With DFT-r2SCAN, we obtain for KLiCeO3 (space group P21/m) a number of electrons in occupied 3p states per K atom of 6.0, a barycentre of the filled part of the K 3p band referenced to the valence band edge E_v of -12.03 eV, a number of electrons in occupied 5d states per Ce atom of 1.5, a barycentre of the filled part of the Ce 5d band referenced to the valence band edge E_v of -1.93 eV, a number of electrons in occupied 4f states per Ce atom of 0.9 and a barycentre of the filled part of the Ce 4f band referenced to the valence band edge E_v of -0.69 eV.
Calculations on Ca2CrRuO6 (calcium chromium ruthenium oxide) (space group C2/m) with r²SCAN+U yield an elastic stiffness constant C11 of 310 GPa, an elastic stiffness constant C12 of 105 GPa, an elastic stiffness constant C13 of 148 GPa, an elastic stiffness constant C22 of 308 GPa, an elastic stiffness constant C23 of 120 GPa and an elastic stiffness constant C33 of 311 GPa.
Calculations on V4Mo2In3C3 (vanadium molybdenum indium carbide) (space group C2/c) with DFT-r2SCAN yield a bulk resistivity times mean free path along the axis where the product is largest of 25.1 ×10⁻¹⁶ Ω m².
With r²SCAN+rVV10, we obtain for Ta2CSe2 (space group R-3m) a real part of the dielectric function at 633 nm of 6.6 and an imaginary part of the dielectric function at 633 nm of 7.2.
With DFT-r2SCAN, we obtain for NiAs-type vanadium phosphide (space group P63/mmc) an elastic stiffness constant C11 of 196 GPa, an elastic stiffness constant C12 of 34.2 GPa, an elastic stiffness constant C13 of 98.3 GPa, an elastic stiffness constant C33 of 328 GPa and an elastic stiffness constant C44 of 181 GPa.
With DFT-r2SCAN, we obtain for TaPd12Cu6 intermetallic (space group R-3) a modulus of the copper nuclear quadrupole coupling e²Qq/h of 4.31 MHz and a Cu NQR frequency ν_NQR (highest line) of 2.30 MHz.
With DFT-r2SCAN, we obtain for ScAu2Zn3 intermetallic (space group P6/mmm) a small-sphere absorption in water over the 400–700 nm range of 18 μm²/μm³ and a small-sphere absorption in water over the 700–1350 nm range of 5.2 μm²/μm³.
With DFT-r2SCAN, we obtain for Na2Sr6Rh (space group Fm-3m) an absorptive part of the interband relative permittivity at 3 eV of 3.2 and an absorptive part of the interband relative permittivity at 5 eV of 1.2.
Calculations on Rb2Pd3ThS6 (rubidium palladium thorium sulfide) (space group Fmmm) with r²SCAN+rVV10 yield a nearest-neighbour bond length d(Pd–S) of 2.35 angstrom, a nearest-neighbour bond length d(Th–S) of 2.80 angstrom and a nearest-neighbour bond length d(Rb–S) of 3.28 angstrom.
Calculations on CoRh3 intermetallic (space group Pm-3m) with DFT-r2SCAN yield a volume magnetization μ_0M of 0.83 T and a spin polarization at E_F of -40 %.
With DFT-HSE06, we obtain for La3B2N3 (space group P2/m) a computed energy gap of 0.00 eV.
With DFT-r2SCAN, we obtain for Sc3Co2Ga4 (space group C2/m) a number of electrons in occupied 3d states per Sc atom of 1.8, a band center ε_3d − E_F of occupied Sc states of -1.76 eV, a number of electrons in occupied 3d states per Co atom of 7.8, a band center ε_3d − E_F of occupied Co states of -2.02 eV, a number of electrons in occupied 4s states per Ga atom of 1.2 and a band center ε_4s − E_F of occupied Ga states of -6.70 eV.